| compound | system | theory | remark | ²⁹Si Fermi contact term [MHz] | axial component b of the ²⁹Si hyperfine tensor (A∥ = a + 2b) [MHz] |
|---|---|---|---|---|---|
| c-elemental silicon | Sb–N defect pair (Sb_Si–N_i), charge +1, spin 1/2, about Cs symmetry, nucleus: Si with 3 Si at 2.34 to 2.36 Å and 1 Sb at 2.66 Å, 5.89 Å from the atom with the most spin | DD-PBE0 on HSE06 geometries | sensitive to the k-mesh; the isotropic part lacks core polarization | -71.9 | -12.3 |
| beta-trisilicon tetranitride | O atom occupying a N lattice site (ON), charge -2, spin 1/2, on the N site with 3 Si at a mean 1.74 Å, about C1 symmetry, nucleus: Si with 3 N at 1.80 to 1.84 Å, 2.72 Å from the atom with the most spin | DD-PBE0 on HSE06 geometries | this charge is never the stable one; the isotropic part lacks core polarization | 136 | -16.7 |
| 4H-carborundum | P–vacancy defect pair (PSi–VSi), 4H polytype, charge -2, spin 1/2, on the hexagonal site of Si and the quasi-cubic site of Si, about C1 symmetry, nucleus: Si with 4 C at 1.83 to 1.91 Å, 1.83 Å from the atom with the most spin, the lower in isotropic coupling's size of 2 such | r2SCAN on HSE06 geometries | the isotropic part lacks core polarization | 29.2 | 0.55 |